Simulation summary

ZrTiSi4 (Amm2), neutral Ti vacancy, 30-atom cell, from the pure elements; r2SCAN+SOC (remark: doubtful: it includes the strain energy of another functional's geometry); defect formation energy: 3.03 eV
KAlF4 (I-4m2), (100) surface, 7.3 Å film; PW91; computed band gap: 6.45 eV
GeNi6Pt2Si3 (#6); GGA-PBEsol; lattice constant a: 5.319 Å; lattice constant b: 3.739 Å; lattice constant c: 7.180 Å
Be12Ti (#12); GGA-PBE; density of states within about 0.4 eV of the Fermi level: 0.212 states/eV per atom
PtS5SeSn2 (#156), Rh replacing Pt (Rh_Pt), 1 of 4 replaced; GGA-PBE (remark: doubtful); net spin moment of the cell: 0.000 μB; largest spin moment on one atom: 0.000 μB
AgCuIn4 (#97), Mg replacing Ag (Mg_Ag), doped with 12.5% magnesium; r²SCAN (remark: doubtful: differences from other cells or methods may come from unequal k-meshes, smearings or other settings); lattice constant a: 6.834 Å; lattice constant c: 5.410 Å
MoS4Ta (#6), sheet, number of layers: 1; DFT-LDA (remark: doubtful: it includes the strain energy of another functional's geometry); energy of formation: -1.10 eV per atom
As2In3P (010) surface (#44), slab thickness = 19.2 Å; GGA-PBEsol; surface energy: 0.56 J/m²
h-gallium telluride, sheet, 2-layer stack; PBEsol+D3; electron affinity: 4.09 eV
Al5AsP4 (100) surface (#82), slab thickness = 17.6 Å; HSE; computed smallest direct gap: 1.663 eV
zinc-blende ZnSe (#216); GGA-PBEsol (remark: doubtful); static permittivity: 10.3 [experiment: static permittivity = 9.1 (clamped)]
LuO7Si2Y (#5); GGA-PBE; mean electron mass: 0.50 electron masses
In2AlGaP4 (Cm), (010) surface, 10.1 Å film; SevenNet-l3i5 (machine-learned potential); surface energy: 0.66 J/m²
Ni3N (P6322), neutral N interstitial, 24-atom cell, Ni-rich; GGA-PBEsol; defect formation energy: 1.80 eV
Ni3Pb2Se2 shandite; DFT-LDA (remark: doubtful); density of states within about 0.4 eV of the Fermi level: 0.512 states/eV per atom
Bi2InSbTe6 (#8), sheet, 2-layer stack; PBE+D3(BJ); cleavage energy: 0.46 J/m²